First-principles data

| crystal | case | theory | remark | result |
|---|---|---|---|---|
| amorphous In-Ga-Zn oxide (In:Ga:Zn = 3:1:1) | In atom (neighbours O at 2.12, 2.14, 2.15, 2.22 and 2.34 Å; H at 1.80 Å; nearest metal Zn at 3.10 Å; 1.8 Å from the defect) at interstitial H (charge -1; as H on metal; nearest metals In at 1.8 Å, In at 2.2 Å, Ga at 2.9 Å, In at 3.0 Å and Zn at 3.7 Å) | DFT-r2SCAN | not checked against measurements; a learned potential made the glass; usually not the lowest form at this charge; includes a lasting rearrangement of the glass; without the cell's charged background, about 0.2 eV higher per unit of positive charge; with the core hole its sign may differ | initial-state In 1s core-level shift (CLS) from the mean In binding energy in the defect-free film -0.40 eV; initial-state In 1s core-level shift (CLS) from the same atom's binding energy in the pristine structure -0.13 eV |
| a-InGaZnO (In:Ga:Zn = 4:1:1) | In atom (bonded to 6 O; 3.13 Å from the defect) at an O vacancy holding two H (charge 0; as two H on metals; the missing O was bonded to 3 In and 1 Ga; nearest metals In at 2.2 Å, In at 2.2 Å, In at 2.2 Å, Ga at 2.3 Å and In at 3.1 Å) | DFT-r2SCAN | not checked against measurements; a learned potential made the glass; with the core hole its sign may differ | initial-state In 1s core-level shift (CLS) from the mean In binding energy in the defect-free film -0.01 eV; initial-state In 1s core-level shift (CLS) from the same atom's binding energy in the pristine structure -0.02 eV |
| a-InGaZnO4 (cooling rate 270 K/ps) | In atom (bonded to 5 O; 3.96 Å from the defect) at interstitial H (charge -1; as H on metal; nearest metals In at 1.8 Å, In at 1.9 Å, In at 2.6 Å, Zn at 3.2 Å and In at 3.6 Å) | DFT-r2SCAN | not checked against measurements; a learned potential made the glass; usually not the lowest form at this charge; without the cell's charged background, about 0.2 eV higher per unit of positive charge; with the core hole its sign may differ | initial-state In 1s core-level shift (CLS) from the mean In binding energy in the defect-free film 0.62 eV; initial-state In 1s core-level shift (CLS) from the same atom's binding energy in the pristine structure 0.08 eV |
| amorphous In-Ga-Zn oxide (In:Ga:Zn = 3:1:2) | In atom (bonded to 6 O; to 5 O without the defect; 2.76 Å from the defect) at interstitial H (charge -1; as a hydroxyl; nearest metals Zn at 2.3 Å, Zn at 2.5 Å, In at 2.8 Å, In at 2.8 Å and Zn at 2.9 Å) | DFT-r2SCAN | not checked against measurements; a learned potential made the glass; it may ionize in a larger cell; metals trap two of the electrons, and in HSE06 such forms are almost never as stable as charge +1; without the cell's charged background, about 0.2 eV higher per unit of positive charge; with the core hole its sign may differ | initial-state In 1s core-level shift (CLS) from the mean In binding energy in the defect-free film 0.69 eV; initial-state In 1s core-level shift (CLS) from the same atom's binding energy in the pristine structure 0.16 eV |
| amorphous In2O3 | In atom (bonded to 5 O; 2.69 Å from the defect) at interstitial H (charge +1; as a hydroxyl; nearest metals In at 2.6 Å, In at 2.7 Å, In at 2.8 Å, In at 2.9 Å and In at 3.1 Å) | DFT-r2SCAN | not checked against measurements; a learned potential made the glass; without the cell's charged background, about 0.2 eV higher per unit of positive charge; with the core hole its sign may differ | initial-state In 1s core-level shift (CLS) from the mean In binding energy in the defect-free film 0.56 eV; initial-state In 1s core-level shift (CLS) from the same atom's binding energy in the pristine structure 0.40 eV |
| amorphous In-Zn oxide (In:Zn = 1:1) | In atom (bonded to 6 O; 2.98 Å from the defect) at an O vacancy holding two H (charge 0; as two H on metals; the missing O was bonded to 2 In and 1 Zn; nearest metals Zn at 1.9 Å, In at 2.0 Å, In at 2.1 Å, In at 3.1 Å and In at 3.4 Å) | DFT-r2SCAN | not checked against measurements; a learned potential made the glass; includes a lasting rearrangement of the glass; with the core hole its sign may differ | initial-state In 1s core-level shift (CLS) from the mean In binding energy in the defect-free film -0.61 eV; initial-state In 1s core-level shift (CLS) from the same atom's binding energy in the pristine structure 0.03 eV |
| a-InGaZnO (In:Ga:Zn = 5:1:6) | In atom (bonded to 5 O; to 6 O without the defect; 2.38 Å from the defect) at an O vacancy (charge +2; the missing O was bonded to 2 In and 1 Zn; nearest metals Zn at 2.1 Å, In at 2.4 Å, In at 2.4 Å, Zn at 3.0 Å and In at 3.3 Å) | DFT-r2SCAN | not checked against measurements; a learned potential made the glass; includes a lasting rearrangement of the glass; without the cell's charged background, about 0.2 eV higher per unit of positive charge; with the core hole its sign may differ | initial-state In 1s core-level shift (CLS) from the mean In binding energy in the defect-free film 0.52 eV; initial-state In 1s core-level shift (CLS) from the same atom's binding energy in the pristine structure 0.28 eV |
| amorphous In-Ga-Zn oxide (In:Ga:Zn = 2:1:2) | In atom (bonded to 5 O; to 6 O without the defect; 2.39 Å from the defect) at an O vacancy holding one H (charge +1; as H on metal; the missing O was bonded to 3 In and 1 Zn; nearest metals Zn at 1.8 Å, In at 2.2 Å, In at 2.4 Å, In at 2.6 Å and In at 3.2 Å) | DFT-r2SCAN | not checked against measurements; a learned potential made the glass; without the cell's charged background, about 0.2 eV higher per unit of positive charge; with the core hole its sign may differ | initial-state In 1s core-level shift (CLS) from the mean In binding energy in the defect-free film -0.13 eV; initial-state In 1s core-level shift (CLS) from the same atom's binding energy in the pristine structure 0.32 eV |
| a-InGaO (In:Ga = 1:2) | In atom (with a share of the trapped electrons; neighbours O at 2.14, 2.18 and 2.31 Å; nearest metal Ga at 2.70 Å; 3.66 Å from the defect) at interstitial H (charge -1; as a hydroxyl; nearest metals In at 2.6 Å, In at 2.8 Å, Ga at 2.9 Å, Ga at 3.0 Å and Ga at 3.4 Å) | DFT-r2SCAN | not checked against measurements; a learned potential made the glass; metals trap two of the electrons, and in HSE06 such forms are almost never as stable as charge +1; without the cell's charged background, about 0.2 eV higher per unit of positive charge; with the core hole its sign may differ | initial-state In 1s core-level shift (CLS) from the mean In binding energy in the defect-free film 0.73 eV; initial-state In 1s core-level shift (CLS) from the same atom's binding energy in the pristine structure 0.43 eV |
| amorphous In-Ga-Zn oxide (In:Ga:Zn = 1:1:2) | In atom (with a share of the trapped electrons; neighbours O at 2.10, 2.14, 2.20 and 2.43 Å; nearest metal Zn at 2.76 Å; 3.35 Å from the defect) at an O vacancy holding one H (charge -1; as H on metal; the missing O was bonded to 1 In, 1 Ga and 2 Zn; nearest metals Zn at 1.9 Å, Zn at 1.9 Å, In at 2.5 Å, Ga at 2.9 Å and In at 3.4 Å) | DFT-r2SCAN | not checked against measurements; a learned potential made the glass; it may ionize in a larger cell; metals trap two of the electrons, and in HSE06 such forms are almost never as stable as charge +1; includes a lasting rearrangement of the glass; without the cell's charged background, about 0.2 eV higher per unit of positive charge; with the core hole its sign may differ | initial-state In 1s core-level shift (CLS) from the mean In binding energy in the defect-free film 0.10 eV; initial-state In 1s core-level shift (CLS) from the same atom's binding energy in the pristine structure -0.11 eV |
| a-InGaZnO (In:Ga:Zn = 1:3:6) | In atom (with a share of the trapped electrons; neighbours O at 2.19, 2.19, 2.25, 2.25 and 2.28 Å; nearest metal Zn at 3.01 Å; 3.05 Å from the defect) at interstitial H (charge -1; as a hydroxyl; nearest metals Ga at 2.3 Å, Zn at 2.4 Å, Zn at 2.7 Å, Zn at 2.8 Å and In at 3.0 Å) | DFT-r2SCAN | not checked against measurements; a learned potential made the glass; metals trap two of the electrons, and in HSE06 such forms are almost never as stable as charge +1; without the cell's charged background, about 0.2 eV higher per unit of positive charge; with the core hole its sign may differ | initial-state In 1s core-level shift (CLS) from the mean In binding energy in the defect-free film 0.22 eV; initial-state In 1s core-level shift (CLS) from the same atom's binding energy in the pristine structure 0.37 eV |
| amorphous In-Ga-Zn oxide (In:Ga:Zn = 4:2:3) | In atom (bonded to 5 O; to 6 O without the defect; 2.49 Å from the defect) at an O vacancy holding two H (charge 0; as two H on metals; the missing O was bonded to 3 In and 1 Zn; nearest metals Zn at 2.1 Å, In at 2.2 Å, In at 2.3 Å, In at 2.5 Å and Zn at 3.1 Å) | DFT-r2SCAN | not checked against measurements; a learned potential made the glass; with the core hole its sign may differ | initial-state In 1s core-level shift (CLS) from the mean In binding energy in the defect-free film 0.28 eV; initial-state In 1s core-level shift (CLS) from the same atom's binding energy in the pristine structure 0.60 eV |
| a-InZnO (In:Zn = 2:1) | In atom (bonded to 4 O; 3.08 Å from the defect) at an O vacancy holding two H (charge 0; as two H on metals; the missing O was bonded to 4 In; nearest metals In at 2.1 Å, In at 2.2 Å, In at 2.7 Å, In at 3.0 Å and In at 3.5 Å) | DFT-r2SCAN | not checked against measurements; a learned potential made the glass; the structure isn't a minimum in HSE06; with the core hole its sign may differ | initial-state In 1s core-level shift (CLS) from the mean In binding energy in the defect-free film 0.30 eV; initial-state In 1s core-level shift (CLS) from the same atom's binding energy in the pristine structure -0.09 eV |
| a-InGaZnO (In:Ga:Zn = 2:1:1) | In atom (bonded to 5 O; 3.60 Å from the defect) at an O vacancy holding two H (charge +2; as one H on metal and a hydroxyl; the missing O was bonded to 4 In; nearest metals In at 2.0 Å, In at 2.3 Å, In at 2.4 Å, In at 2.7 Å and In at 3.6 Å) | DFT-r2SCAN | not checked against measurements; a learned potential made the glass; without the cell's charged background, about 0.2 eV higher per unit of positive charge; with the core hole its sign may differ | initial-state In 1s core-level shift (CLS) from the mean In binding energy in the defect-free film 0.01 eV; initial-state In 1s core-level shift (CLS) from the same atom's binding energy in the pristine structure 0.00 eV |
| amorphous In-Ga-Zn oxide (In:Ga:Zn = 2:2:1) | In atom (neighbours O at 2.06, 2.07, 2.14, 2.15, 2.37 and 2.45 Å; nearest metal Ga at 2.97 Å), defect-free, quenched sample 6 | DFT-r2SCAN | not checked against measurements; a learned potential made the glass | initial-state In 1s core-level shift (CLS) from the mean In binding energy in the defect-free film -0.10 eV |
| a-InGaO (In:Ga = 1:1) | In atom (neighbours O at 2.00, 2.05, 2.07 and 2.11 Å; nearest metal In at 3.16 Å; 2.55 Å from the defect) at interstitial H (charge +1; as a hydroxyl; nearest metals In at 2.6 Å, In at 2.7 Å, Ga at 2.8 Å, In at 2.8 Å and Ga at 2.9 Å) | DFT-r2SCAN | not checked against measurements; a learned potential made the glass; without the cell's charged background, about 0.2 eV higher per unit of positive charge; with the core hole its sign may differ | initial-state In 1s core-level shift (CLS) from the mean In binding energy in the defect-free film 0.08 eV; initial-state In 1s core-level shift (CLS) from the same atom's binding energy in the pristine structure 0.57 eV |
| a-InGaZnO (In:Ga:Zn = 5:1:3) | In atom (bonded to 6 O; to 5 O without the defect; 2.80 Å from the defect) at interstitial H (charge +1; as a hydroxyl; nearest metals Zn at 2.2 Å, Ga at 2.4 Å, In at 2.5 Å, In at 2.8 Å and In at 2.9 Å) | DFT-r2SCAN | not checked against measurements; a learned potential made the glass; without the cell's charged background, about 0.2 eV higher per unit of positive charge; with the core hole its sign may differ | initial-state In 1s core-level shift (CLS) from the mean In binding energy in the defect-free film 0.23 eV; initial-state In 1s core-level shift (CLS) from the same atom's binding energy in the pristine structure 0.30 eV |
| a-InZnO (In:Zn = 5:1) | In atom (bonded to 5 O; 3.08 Å from the defect) at interstitial H (charge -1; as H on metal; nearest metals In at 1.9 Å, In at 1.9 Å, Zn at 2.8 Å, Zn at 2.9 Å and In at 3.1 Å) | DFT-r2SCAN | not checked against measurements; a learned potential made the glass; usually not the lowest form at this charge; includes a lasting rearrangement of the glass; without the cell's charged background, about 0.2 eV higher per unit of positive charge; with the core hole its sign may differ | initial-state In 1s core-level shift (CLS) from the mean In binding energy in the defect-free film -0.14 eV; initial-state In 1s core-level shift (CLS) from the same atom's binding energy in the pristine structure -0.03 eV |
| a-InGaZnO (In:Ga:Zn = 1:2:1) | In atom (bonded to 6 O; 3.54 Å from the defect) at an O vacancy (charge +2; the missing O was bonded to 1 In and 2 Ga; nearest metals Ga at 2.1 Å, In at 2.4 Å, Ga at 2.5 Å, Ga at 3.2 Å and Ga at 3.4 Å) | DFT-r2SCAN | not checked against measurements; a learned potential made the glass; without the cell's charged background, about 0.2 eV higher per unit of positive charge; with the core hole its sign may differ | initial-state In 1s core-level shift (CLS) from the mean In binding energy in the defect-free film 0.27 eV; initial-state In 1s core-level shift (CLS) from the same atom's binding energy in the pristine structure 0.28 eV |
| a-InGaO (In:Ga = 3:1) | In atom (bonded to 6 O; 2.69 Å from the defect) at interstitial H (charge -1; as a hydroxyl; nearest metals In at 2.6 Å, In at 2.7 Å, In at 2.8 Å, In at 2.9 Å and In at 3.1 Å) | DFT-r2SCAN | not checked against measurements; a learned potential made the glass; it may ionize in a larger cell; metals trap two of the electrons, and in HSE06 such forms are almost never as stable as charge +1; without the cell's charged background, about 0.2 eV higher per unit of positive charge; with the core hole its sign may differ | initial-state In 1s core-level shift (CLS) from the mean In binding energy in the defect-free film -0.06 eV; initial-state In 1s core-level shift (CLS) from the same atom's binding energy in the pristine structure 0.08 eV |
| a-InGaZnO (In:Ga:Zn = 10:1:1) | In atom (neighbours O at 2.10, 2.12, 2.18, 2.22, 2.28 and 2.43 Å; nearest metal Zn at 3.14 Å), pristine, quenched model 3 | DFT-r2SCAN | not checked against measurements; a learned potential made the glass | initial-state In 1s core-level shift (CLS) from the mean In binding energy in the defect-free film 0.04 eV |
| a-InGaZnO (In:Ga:Zn = 2:1:3) | In atom (with a share of the trapped electrons; neighbours O at 2.14, 2.21 and 2.30 Å; nearest metal Zn at 2.83 Å; 2.73 Å from the defect) at interstitial H (charge -1; as a hydroxyl; nearest metals Zn at 2.5 Å, Zn at 2.5 Å, Zn at 2.6 Å, In at 2.7 Å and In at 2.7 Å) | DFT-r2SCAN | not checked against measurements; a learned potential made the glass; metals trap two of the electrons, and in HSE06 such forms are almost never as stable as charge +1; includes a lasting rearrangement of the glass; without the cell's charged background, about 0.2 eV higher per unit of positive charge; with the core hole its sign may differ | initial-state In 1s core-level shift (CLS) from the mean In binding energy in the defect-free film 0.19 eV; initial-state In 1s core-level shift (CLS) from the same atom's binding energy in the pristine structure 0.27 eV |